{"compound": "bare TiN(100) vs. amorphous SiO2 (4.1 OH nm⁻²)", "system": "initial uptake of HfCl4 after the inhibitor aniline (100 Pa; a full layer wherever it stays), precursor at 10 Pa", "method": "transition-state theory on r2SCAN+rVV10 (no better than guessing on published processes)", "remark": "this method missed its lab check on sticking probabilities; first steps on ideal surfaces, not a film's selectivity; one patch of a glass that a learned potential made; the slab has a lower form; this approach missed its lab check on selectivity; uptake on TiN(100) is rough", "log₁₀ of the uptake selectivity ratio, TiN(100) over SiO2, at 150 °C": -16.4, "log₁₀ of the uptake selectivity ratio, TiN(100) over SiO2, at 250 °C": -14.2, "log₁₀ of the uptake selectivity ratio, TiN(100) over SiO2, at 350 °C": -12.6}